First-principles data

CuAl2 (copper dialuminide) [I4/mcm, tetragonal], Vac(Cu)–F(i) pair by PBEsol (remark: not checked against measurements; only metastable, as the same atoms are lower as a pair) => formation energy relative to that of F's most stable site (extreme Cu-rich limit, where a native defect costs no energy) 1.50 eV, formation energy relative to that of F's most stable site (extreme Al-rich limit, where a native defect costs no energy) 0.61 eV, formation energy relative to that of F's most stable site (chemical potentials midway between their two extremes) 1.06 eV